## CH₂NH(ads) on Ru(0001)
r2SCAN+rVV10//rev-vdW-DF2 results
remark: the same calculation in rev-vdW-DF2 missed its lab check
adsorption energy (negative if bound): -2.14 eV
formation energy (against CH4(g), NH3(g) and H2(g)): 0.55 eV

## benzene adsorbed on α-quartz SiO2(0001) with 9.7 geminal silanols per nm², coverage 0.70 per nm², intact
r2SCAN+rVV10 results
remark: this method missed its lab check
adsorption energy (negative if bound): -0.36 eV

## H2 adsorbed on Al/Ni-terminated NiAl(110) precovered with 8.5 CH3 per nm², 0.94 nm² cell
optB88-vdW//rev-vdW-DF2 results
remark: the same calculation in rev-vdW-DF2 missed its lab check on clean surfaces
adsorption energy (negative if bound): -0.07 eV
change in adsorption energy from the clean surface (positive if weaker): -0.02 eV

## NF₃(ads) on a-InGaZnO₄, OH site density 6.9 /nm², coverage 0.86 × 10¹⁴ cm⁻², molecular state
r2SCAN+rVV10 results
remark: not checked against measurements; one small patch, and a learned potential made the glass; the surface is metastable, as it has a lower form; at best metastable, as a reacted form is lower in r2SCAN+rVV10
adsorption energy (negative if bound): -0.38 eV

## cyclic C(CH₂CH₃)CH₂CH₂CHCHCH adsorbed on the Mo(111) surface
rev-vdW-DF2 results
remark: this method missed its lab check
adsorption energy (negative if bound): -2.56 eV
formation energy (against CH4(g) and H2(g)): 5.06 eV

## CO adsorbed on Si-terminated tetragonal WSi2(112)
rev-vdW-DF2 results
remark: this method missed its lab check
adsorption energy (negative if bound): -0.85 eV
formation energy (against CH4(g), H2O(g) and H2(g)): 1.90 eV

## Si(OEt)4 adsorbed on Si0.5Ge0.5(100)-(2×1), with one H on each dimer atom, coverage 0.82 × 10¹⁴ cm⁻², molecular state
ωB97M-V//r2SCAN+rVV10 results
remark: not checked against measurements; one random arrangement of the alloy
adsorption energy (negative if bound): -0.72 eV

## CH₃CH₂CH₃/HfN(100) with mixed Hf/N termination
RPBE//rev-vdW-DF2 results
remark: the same calculation in rev-vdW-DF2 missed its lab check; the program warned about an electronic state
adsorption energy (negative if bound): 0.30 eV
formation energy (against CH4(g) and H2(g)): 1.90 eV

## Si₂H₆ adsorbate on a fluorinated wurtzite-type ZnO(101̄0) slab, 11.9 F atoms/nm², coverage 0.75 × 10¹⁴ cm⁻², molecular state
rev-vdW-DF2//r2SCAN+rVV10 results
remark: not checked against measurements; the surface is metastable, as it has a lower form; at best metastable, as a reacted form is lower in r2SCAN+rVV10
adsorption energy (negative if bound): -0.36 eV

## AlCl₃ on GaN(101̄0) with full NH₂ coverage of the top Ga atoms and full H coverage of the top N atoms (one per atom), coverage 1.01 × 10¹⁴ cm⁻², molecular state
RPBE-D3//r2SCAN+rVV10 results
remark: not checked against measurements; counts from the monomer, though the vapour can be largely dimers
adsorption energy (negative if bound): -2.52 eV

## di-sec-butylamine adsorbed on hydroxylated α-Al2O3(0001), with 15.3 bridging OH per nm², coverage 0.73 per nm², intact
RPBE-D3//r2SCAN+rVV10 results
remark: not checked against measurements
adsorption energy (negative if bound): -0.96 eV

## AlH₂Cl on Al-terminated θ-CuAl₂(001)
rev-vdW-DF2 results
remark: this method missed its lab check
adsorption energy (negative if bound): -1.77 eV
formation energy (against Al(s), HCl(g) and H2(g)): -1.95 eV

## MeOH adsorbed on chlorinated monoclinic HfO2(-111), with 2.3 terminal Cl and 6.9 bridging Cl per nm², coverage 0.76 × 10¹⁴ cm⁻², molecular state
rev-vdW-DF2//r2SCAN+rVV10 results
remark: not checked against measurements
adsorption energy (negative if bound): -0.44 eV

## InMe3 adsorbed on bare AlN(10-10), coverage 1.08 per nm², intact
rev-vdW-DF2//r2SCAN+rVV10 results
remark: not checked against measurements; partly dissociated, with a bond stretched by over 18%; at best metastable, as a reacted form is lower in r2SCAN+rVV10
adsorption energy (negative if bound): -2.19 eV

## PhSH adsorbed on bare Cu2O(111), coverage 0.81 per nm², intact
HSE06-D3//r2SCAN+rVV10 results
remark: not checked against measurements
adsorption energy (negative if bound): -2.03 eV

## H₂O on clean β-Si₃N₄(0001), coverage 0.67 × 10¹⁴ cm⁻², molecular state
RPBE-D3//r2SCAN+rVV10 results
remark: not checked against measurements; the search probably missed a loosely bound state; the surface is metastable, as it has a lower form; at best metastable, as a reacted form is lower in r2SCAN+rVV10
adsorption energy (negative if bound): 1.29 eV

## Zn(acac)2 adsorbed on the clean Cu(111) surface, coverage 0.67 × 10¹⁴ cm⁻², molecular state
rev-vdW-DF2 results
remark: the same calculation in r2SCAN+rVV10 missed its lab check
adsorption energy (negative if bound): -1.25 eV

## (CH3)3SiN(CH3)2 adsorbed on bare Rh(111), coverage 1.01 × 10¹⁴ cm⁻², molecular state
vdW-DF2 results
remark: the same calculation in r2SCAN+rVV10 missed its lab check
adsorption energy (negative if bound): -0.81 eV

## SO2 adsorbed on bare RuAl(110), coverage 1.00 per nm², intact
vdW-DF2 results
remark: the same calculation in r2SCAN+rVV10 missed its lab check
adsorption energy (negative if bound): -1.56 eV

## CHF₃ on defective single-layer MoS₂ (unsupported), with 1 in 16 S sites of the top S layer vacant, coverage 0.72 × 10¹⁴ cm⁻², molecular state
rev-vdW-DF2//r2SCAN+rVV10 results
remark: not checked against measurements
adsorption energy (negative if bound): -0.19 eV

## SiF₄(ads) on Ir(211)
r2SCAN+rVV10//rev-vdW-DF2 results
remark: the same calculation in rev-vdW-DF2 missed its lab check
adsorption energy (negative if bound): -0.38 eV
formation energy (against HF(g), SiH4(g) and H2(g)): -5.91 eV

## SiH(NMe2)3 adsorbed on bare bixbyite Y2O3(111), coverage 0.52 × 10¹⁴ cm⁻², molecular state
ωB97M-V//r2SCAN+rVV10 results
remark: not checked against measurements; at best metastable, as a reacted form is lower in r2SCAN+rVV10
adsorption energy (negative if bound): -1.81 eV

## AlMe2Cl adsorbed on bare tetragonal SrTiO3(001), TiO2-ended, coverage 0.83 × 10¹⁴ cm⁻², molecular state
r2SCAN+rVV10 results
remark: not checked against measurements; partly dissociated, with a bond stretched by over 18%; the real surface's reconstruction is left out; counts from the monomer, though the vapour can be largely dimers; at best metastable, as a reacted form is lower in r2SCAN+rVV10
adsorption energy (negative if bound): -2.85 eV

## NF3 adsorbed on fluorinated monoclinic ZrO2(-111), with 18.0 F per nm², coverage 0.75 per nm², intact
ωB97M-V//r2SCAN+rVV10 results
remark: not checked against measurements; the surface is metastable, as it has a lower form
adsorption energy (negative if bound): -0.33 eV